First-principles data

Task: estimate the r²SCAN+rVV10 result for Ag₂K₃Te₂Cl (space group No. 166).
Answer: E_compound − E_competing phases 10 meV atom⁻¹

Q: What does HSE give for the copper aluminum telluride CuAlTe₂ (space group No. 115)?
A: The computed minimum direct energy gap is 1.68 eV.
In experiments on CuAlTe2 (chalcopyrite, I-42d), the band gap is 2.06 eV (300 K).

Task: estimate the r²SCAN+U result for MnCaO₂Cl (space group No. 12).
Answer: atomic volume 16.2 Å3/atom

Task: estimate the r²SCAN result for Na8MnO (space group P-3m1).
Answer: atomic volume 30.6 Å3/atom

Task: estimate the r²SCAN+U result for the barium bismuth cobalt oxide Ba₂BiCoO₆ (space group No. 139).
Answer: ρ_calc 7.50 g/cm3 and E_compound − E_competing phases 15 meV atom⁻¹

Task: estimate the GGA-PBE result for MgTi8H7 (space group P-3m1).
Answer: ρ_calc 4.11 g/cm3, E_compound − E_competing phases 60 meV atom⁻¹, energy of cohesion 3.99 eV atom⁻¹ and total density of states (TDOS) at EF 0.90 per eV per atom

Task: estimate the r²SCAN+rVV10 result for the thallium copper cadmium telluride TlCuCdTe₂ (space group No. 119).
Answer: ρ_calc 7.57 g/cm3 and energy of cohesion 2.82 eV atom⁻¹

Task: estimate the PBEsol+DMFT at 600 K with a fixed double counting, paramagnetic result for intermetallic Mn₆Be₇ (space group No. 166) (double counting: fixed, kelvin: 600).
Answer: band gap of the paramagnetic state from DMFT 0.0 eV, mass enhancement m*/m from DFT+DMFT 3.3, Sommerfeld constant per formula unit calculated within DMFT 77.1 mJ/(mol K²), DMFT local moment m_loc on long timescales 1.7 μ_B and DMFT instantaneous local magnetic moment 2.64 μ_B

Task: estimate the r²SCAN+rVV10 result for Nb4SiTe4 (space group Pbam).
Answer: ΔHf -0.71 eV atom⁻¹

Q: What does HSE give for the potassium titanium sulfide K₂TiS₃ (space group No. 12)?
A: The computed minimum direct energy gap is 2.50 eV.

Task: estimate the r²SCAN result for the gadolinium uranium nitride GdUN₂ (space group No. 166).
Answer: ΔHf -1.66 eV atom⁻¹

Q: What does GGA-PBEsol give for LiSbB₂O₆ (space group No. 176)?
A: The ρ_calc is 4.05 g/cm3.

Q: What does HSE give for K2Cu2TiSe4 (space group P222)?
A: The computed minimum direct energy gap is 2.19 eV.

Task: estimate the GGA-PBE result for Cs4EuBeTe4 (space group I222).
Answer: computed minimum direct energy gap 0.44 eV

Task: estimate the GGA-PBE result for the iron hafnium tantalum oxide Fe₂Hf₃Ta₂O₁₃ (space group No. 12).
Answer: ρ_calc 7.50 g/cm3, E_compound − E_competing phases 98 meV atom⁻¹, energy of cohesion 6.97 eV atom⁻¹ and total density of states (TDOS) at EF 0.24 per eV per atom

Task: estimate the r²SCAN+rVV10 result for the thallium tin fluoride TlSnF₃ (space group No. 63).
Answer: atomic volume 19.4 Å3/atom